First-principles data

Compound & Symmetry & Case & Theory & Remark & Result \\
\hline
Co3 Pd2 Pt1 & - & (100) film, ≈11-Å-thick layer with the outermost Pd substituted by Cu, indices in the ordered crystal's lattice basis & HISS & - & work function 3.99 eV \\
In3 Mg5 Sr2 & No. 115 & neutral indium-on-strontium antisite defect (InSr), 30-atom cell, chemical potentials of the pure elements & SG4 & doubtful: it includes the strain energy of another functional's geometry & formation energy 1.63 eV \\
(110) Au1 In3 Zr4 surface & No. 123 & 6.6-Å-thick slab & HSE & - & work function 3.90 eV \\
SrIr4Ga2Ge4 & - & (001) film, about 9 Å thick (on the ordered crystal's own axes), with Sn for the outermost Ge & mBEEF & - & calculated band gap 0.00 eV \\
Cd1 Pb2 S1 Te2 & No. 164 & - & HSE & - & formation energy -0.47 eV per atom \\
Ba3 Hg1 Mg3 N3 Sr3 Zn2 & No. 47 & - & DFT-LDA & - & density of states within about 0.4 eV of the Fermi level 0.634 states/eV per atom \\
Ca2 N1 Pd1 Rh1 & No. 123 & oxygen atom occupying a nitrogen lattice site (ON), substitution level 1/6 & r²SCAN & - & substitution energy -2.44 eV \\
(110) Ag5 Au1 surface & No. 123 & 8.2-Å-thick slab & PET-OMAD-S (machine-learned potential) & - & surface energy 1.17 J/m² \\
La2RhSi3 & P6/mmm & neutral Si-on-Rh antisite, 24-atom cell & r2SCAN+SOC & - & density of states within about 0.4 eV of the Fermi level 0.415 states/eV per atom \\
Ga2 In1 P2 Sb1 & No. 8 & neutral phosphorus-on-indium antisite defect (PIn), 36-atom cell, chemical potentials of the pure elements & r2SCAN+D3(BJ)-ATM & doubtful & formation energy 2.60 eV \\
Na2 O4 P1 Tl1 & No. 121 & nitrogen atom occupying an oxygen lattice site (NO), substitution level 1/16 & DD-RSH-CAM & doubtful & calculated widest gap near the Fermi level 3.584 eV \\
Ca1 Sb3 & No. 12 & neutral calcium-on-antimony antisite defect (CaSb) (3-fold site), 32-atom supercell, Sb-rich conditions & r2SCAN+D3(BJ)-ATM & doubtful: it includes the strain energy of another functional's geometry & formation energy 1.04 eV \\